Computed values

According to r²SCAN + Landauer transport, the CsCl-type IrAl(110)/15.8 O atoms per nm²/CsCl-type IrAl(110) junction (sequence from the lowest layer up, close-packed atomic rows parallel to each other) (remark: this method missed its lab check on sharp joins of pure metals; an idealized interface; a lower structure may exist) has an areal resistance of 176 fΩ m², a mean electron reflection probability of 98.2 % and a Landauer–Büttiker conductance per unit area of 0.005582 ×10¹⁵ S/m².
According to LAK + Landauer transport, a twin boundary on the (21-33) plane of AlB2-type TiB2 (remark: the same calculation in r2SCAN missed its lab check on pure metals' clean boundaries) has an areal resistance of 4.41 fΩ m², a mean electron reflection probability of 59.8 % and a Landauer–Büttiker conductance per unit area of 0.1355 ×10¹⁵ S/m².